First-principles data

* orthorhombic Pt5CaSi2 [Immm, orthorhombic]: DFT (r2SCAN) mean Bader basin volume (Ca) 13.0 Å³, mean Bader basin volume (Pt) 20.2 Å³, mean Bader basin volume (Si) 9.1 Å³
* GdRhZn [Pnma]: DFT (r2SCAN) mean Bader basin volume (Gd) 17.4 Å³, mean Bader basin volume (Rh) 23.5 Å³, mean Bader basin volume (Zn) 15.9 Å³
* stannite ZnCu2SiS4: DFT (r2SCAN) mean Bader basin volume (Cu) 13.5 Å³, mean Bader basin volume (Zn) 13.0 Å³, mean Bader basin volume (Si) 6.2 Å³, mean Bader basin volume (S) 24.2 Å³
* rhombohedral PaK2Te3O12 [R-3m, rhombohedral]: DFT (r2SCAN) mean Bader basin volume (K) 24.3 Å³, mean Bader basin volume (Pa) 15.9 Å³, mean Bader basin volume (Te) 9.1 Å³, mean Bader basin volume (O) 16.4 Å³